1. •C≡Si3 defect near the Al₂O₃/4H-SiC(0001) interface, 1.0 Å into the 4H-SiC from interface 2, the C face, (000-1), of 4H-SiC against Al2O3, total charge 0, reaction: among the atoms of C• + H2, a step that breaks C-H and Al-H and forms C-H, Al-H and Al-H: HSE06 hybrid DFT (remark: one path at one site in one model; a more direct path may be much lower; the dangling bond's spin starts on another atom; an end point may not be fully relaxed; more than one step, with one saddle converged; this method missed its lab check) ETS − E(DB⁰) − E(H₂, gas) 1.58 eV
2. amorphous InGaZnO_x (In/Ga/Zn molar ratio 2/2/1), O atom (bonded to 2 In and 1 Zn; 2.87 Å from the defect) at interstitial H (charge -1; as H on metal; nearest metals Ga at 1.6 Å, In at 2.7 Å, Zn at 2.8 Å, In at 3.1 Å and Ga at 3.5 Å): r2SCAN meta-GGA (remark: such values missed their lab check; a learned potential made the glass; usually not the lowest form at this charge; includes a lasting rearrangement of the glass) C_Q(¹⁷O) 5.68 MHz, EFG tensor asymmetry 0.55
3. reaction Al(CH3O)* → Al* + CH3O* on Al-terminated Al3Ta(110): optB88-vdW//rev-vdW-DF2 (remark: this method puts whole depositions too far uphill) reaction energy for separately adsorbed reactants and products -0.31 eV
4. free pair of neutral chlorine and osmium atoms, lowest electronic state found, relative to the separate atoms: scalar-relativistic MP2 (remark: not checked against measurements) pair potential V(r) at r = 0.6 Å 974.5 eV, pair potential V(r) at r = 0.7 Å 574.3 eV, pair potential V(r) at r = 0.8 Å 346.5 eV, pair potential V(r) at r = 0.9 Å 210.5 eV